{"formula": "zinc-blende ZnS", "sg": "F-43m", "case": "Ir on Zn's site", "xc": "HSE06", "Ir–S nearest-neighbour bond length for charge -1 [Å]": 2.31, "Ir off-site displacement, q = -1 [Å]": 0.37}